HSE06 gives CoPdNi [C2/m] a calculated Eg of 0.00 eV.